Calculated properties

A (11-20) slab of Al2AsP [R3m] (7.9 Å slab) was studied in DFT-r2SCAN, where its electron affinity equals 4.29 eV.
A (1 1 0) slab of Ca4O5Zn [I4/m] (15.9 Å slab) was studied in DFT-PBE, where its electron affinity equals 1.35 eV.
C3Ge3PbSi4Sn [Cm] was studied in DFT-PBEsol, where its mean distance from Sn to its 2 nearest neighbours equals 2.433 Å and its mean distance from Pb to its 2 nearest neighbours equals 2.256 Å.
Within DFT-PBE, a Ni-on-Fe substitution in CoFe2Mn [P2/m] (with 6.25% nickel) is found to have a density of states within about 0.4 eV of the Fermi level of 1.215 states/eV per atom, a spin polarisation near the Fermi level of 15.96 %, a net spin moment of the cell of 64.05 μB and a largest spin moment on one atom of 2.441 μB.
Within PBE+D3(BJ), MgCd3Zn2O6 [P3m1] is found to have a mean electron effective mass of 0.16 electron masses.
A (11-20) slab of AlAsB2Sb2 [P3m1] (7.6 Å slab) was studied in DFT-PBEsol, where its surface energy equals 0.97 J/m².
Within DFT-r2SCAN, a (0 0 1) slab of Mo2Si6W [C222] (13.2 Å slab) is found to have a mean distance to the nearest neighbour of 2.505 Å, a distance between the film's outermost nuclei of 11.06 Å and a shortest distance between two atoms of 2.430 Å.
A (001)-cut slab of VSi2 (vanadium disilicide) (~10 Å thick) was studied in RPBE, where its work function equals 3.96 eV.
A (0 1 0) slab of monoclinic hafnium dioxide (10.3 Å slab) was studied in MACE-MPA-0 (machine-learned potential), where its surface energy equals 2.38 J/m².
A 2D sheet of S2Se2SnZr [Pm] (3 ML) was studied in DFT (LDA) (remark: doubtful), where its work function equals 6.28 eV.
Ca4Sr3 [Cm] was studied in PBE+D3(BJ), where its density of states within about 0.4 eV of the Fermi level equals 1.184 states/eV per atom.
Within PBE+D3(BJ), a 2D sheet of PbF4 (lead tetrafluoride) [I4/mmm] (3 ML) is found to have an electron affinity of 8.47 eV.
A (11-20)-cut slab of Ni (nickel) (about 8 Å thick, with cobalt in place of the outermost nickel) was studied in DFT (LDA), where its work function equals 4.32 eV.
Al4GaInN8Y2 [C2/m] was studied in DFT-PBEsol, where its hole mass (harmonic mean over directions) equals 0.505 m_e and its energy of mixing from YAl2InN4 and YAl2GaN4 in the P2/m structure equals 5.908 meV/atom.
Within DFT-PBE, a (1 0 0) slab of CNNb2 [Imm2] (6.0 Å slab) is found to have a work function of 3.96 eV.
A P-on-O substitution in cuprite (dicopper oxide) (1 out of 8) was studied in PBEsol+D3(BJ) (remark: doubtful: it includes the strain energy of another functional's geometry), where its substitution energy equals 2.54 eV.